r2SCAN meta-GGA gives c-boron phosphide a shear modulus G of 174 GPa and an E of 388 GPa. Experimentally, BP (F-43m) has a shear modulus of 136 GPa and a Young's modulus of 324 GPa. r2SCAN meta-GGA predicts that La2Pt3Si5 in Ibam has a shear modulus G of 71 GPa and an E of 183 GPa. r2SCAN meta-GGA gives LaNi2B2 in C2/c a shear modulus G of 52 GPa and an E of 141 GPa. r2SCAN meta-GGA predicts that triclinic bismuth tantalate has a shear modulus G of 59 GPa and an E of 147 GPa.